monoclinic N5 Sn2 Ti3(100) surface (C2/m), film 10.0 angstroms in thickness | DFT (PBEsol) | work function: 3.81 eV
Zr3PdCu2Al3 (P-62m) | r²SCAN+SOC | density of states within about 0.4 eV of the Fermi level: 0.504 states/eV per atom
orthorhombic O4 Ti2 V1(100) surface (Fdd2), film 7.1 angstroms in thickness | DFT (r2SCAN) (remark: doubtful) | electron affinity: 3.78 eV
triclinic Mo3 Se4 Ta1 Te4 (P1), neutral Te interstitial, 24-atom host supercell | HSE03 (remark: doubtful: the cells may differ in a second way, such as a distortion that only some of them made, so their differences needn't come from the stated change) | density of states within about 0.4 eV of the Fermi level: 0.194 states/eV per atom
Ba2ZrTiO6 (P4mm), Nb substituting for Zr, 1 in 4 | hybrid DFT (HSE06) (remark: doubtful: it includes the strain energy of another functional's geometry) | substitution energy: 2.85 eV
MgS (P63mc) | r²SCAN+D3(BJ) (remark: doubtful: it includes the strain energy of another functional's geometry) | formation energy: -1.70 eV per atom; vs lab value: MgS (Fm-3m): formation enthalpy -346 kJ/mol (298.15 K)
La2NiN2 (I4/mmm) | HSEsol | density of states within about 0.4 eV of the Fermi level: 0.175 states/eV per atom
Fe7Ir (I4/mmm), neutral Fe vacancy (site 3 of 3), 32-atom cell | DFT (r2SCAN) | mean outward shift of the defect site's first shell of neighbours: -0.047 Å | largest shift of a host atom: 0.140 Å
CsMnVCl6 (P312), (11-20) surface, 12.6 Å film | DFT (PBEsol) | surface energy: 0.16 J/m²
monoclinic Al1 Ga4 N3 P2(100) surface (C2), film 11.5 angstroms in thickness | optB88-vdW | electron affinity: 4.97 eV
tetragonal Ag2 Ge1 Mg1 O4(100) surface (I$\bar{4}$), film 5.0 angstroms in thickness | HSE12s | ionization energy: 6.75 eV
hexagonal Ti1 Zn3(0001) surface (P6$_{3}$/mmc), film 4.3 angstroms in thickness | MS0 | work function: 4.43 eV
trigonal Ni2 Se3 Sn1(0001) surface (P$\bar{3}$m1), film 10.1 angstroms in thickness | DFT (r2SCAN) | surface energy: 0.25 J/m²
tetragonal Fe3 Si1 (P4/mmm), neutral Fe on the Si site, 32-atom host supercell | optPBE-vdW | density of states within about 0.4 eV of the Fermi level: 0.876 states/eV per atom | spin polarisation near the Fermi level: 19.37 % | net spin moment of the cell: 35.45 μB | largest spin moment on one atom: 2.484 μB
monoclinic B1 In1 N1 P1(010) surface (Cm), film 6.0 angstroms in thickness | vdW-DF2 | electron affinity: 4.46 eV
tetragonal Ag4 O4 Si1(001) surface (P4$_{2}$/n), film 4.6 angstroms in thickness | DFT (PBEsol) | ionization energy: 6.04 eV